Calculated properties

| formula | case | functional | remark | quadrupole coupling C_Q of ⁶⁷Zn [MHz] |
|---|---|---|---|---|
| low-density a-InGaZnO4 model with ρ = 5.24 g·cm⁻³ | Zn atom (bonded to 4 O at 1.86 to 2.39 Å), defect-free, quenched sample 1 | r2SCAN with semicore states | such values missed their lab check; a learned potential made the glass | 42.1 |